Simulation summary

WMoSSe<sub>3</sub>, neutral vacant selenium site (VSe) (site 1 of 3) in a sheet, calculated in a cell of 36 atoms by HSE06 hybrid DFT => thickness excluding van der Waals radii 3.392 Å, average nearest-neighbor outward relaxation at the defect site -0.032 Å, maximum host-atom displacement 0.116 Å
Rb2MnHgCl6 [Fm-3m] by DFT-LDA (remark: not the ground state) => magnetization M 0.5 Bohr magnetons per atom
CaPtGeSi<sub>2</sub> (100) [I4mm], 8.5 Å thick film by r2SCAN+SOC (remark: doubtful) => electronic density of states near the Fermi level (within about 0.2 eV) 0.344 states/eV per atom
Rb<sub>2</sub>KAu<sub>3</sub>Bi<sub>2</sub> [R-3m], bismuth-site tin (SnBi), site fraction 1/8 by PET-OMat-S (machine-learned potential) => ΔE<sub>sub</sub> 0.2 eV